DFT results

* trigonal CH (space group P-3m1): r2SCAN+D4 V/N 6.4 Å3/atom